Formula & Space group & System & Method & Remark & Result \\
\hline
Ga3Rh2RuSc3 & P-62m, hexagonal & Ga_Rh^× defect, 27-atom cell, chemical potentials of the pure elements & GGA-PBEsol & - & formation energy 0.4 eV \\
BLaMn2Si2 & P4/mmm, tetragonal & Ga_B defect, substitution level 1/4 & r²SCAN & doubtful: the cells may be in different spin or electronic states, so their differences needn't come from the stated change & density of states N(E) averaged over approximately EF ± 0.4 eV 0.392 states/eV per atom; DOS spin polarization near EF -20.76 %; total magnetization of the cell 21.85 μ_B; max. atomic spin moment ms 3.013 μ_B \\
FeNb2O6 & C2/m & (010) surface, 3.7 Å film & SevenNet-0 (machine-learned potential) & - & surface energy 0.5 J/m² \\
Ag3Cu7(110) & P4/mmm, tetragonal & 8.0 Å thin film & HSE12s & - & density of states N(E) averaged over approximately EF ± 0.2 eV 0.242 states/eV per atom \\
K3NiO2 & P4_12_12, tetragonal & V_Ni^× defect, 24-atom host supercell & r²SCAN & - & total magnetization of the cell 4 μ_B; max. atomic spin moment ms 1.039 μ_B \\
KCO2H(010) & Cmcm, orthorhombic & 10.2 Å thin film & HSE & - & calculated energy gap 5.9 eV \\
As2K(010) & C2/m, monoclinic & 10.9 Å thin film & HISS & - & CBM depth below vacuum 3.1 eV \\
Al2Ge2O7 & P21/m & Sb substituting for Ge (site 1 of 2), 1 in 8 & r²SCAN & - & calculated largest Eg near the Fermi energy 1.973 eV; calculated HOMO-LUMO energy gap ΔEHL 0.675 eV \\
AlNi4Si3Y2 & P-4m2, tetragonal & V_Si^× defect (4-fold site), 30-atom cell, chemical potentials of the pure elements & r2SCAN+SOC & doubtful: it includes the strain energy of another functional's geometry & formation energy 3.5 eV \\
PRuS(001) & P2_1/c, monoclinic & 10.8 Å thin film & BLYP & - & ionization energy 4.9 eV \\
TiPt6Ga & P4/mmm & Fe substituting for Pt (next to 2 Ga, 8 Pt and 2 Ti), 1 in 24 & HISS & - & density of states N(E) averaged over approximately EF ± 0.4 eV 0.259 states/eV per atom; DOS spin polarization near EF -18.09 %; total magnetization of the cell 5.336 μ_B; max. atomic spin moment ms 3.513 μ_B \\
W2Mo & - & (101) film, about 12 Å thick ({310} on the underlying cubic axes) & HSE & - & calculated energy gap 0.0 eV \\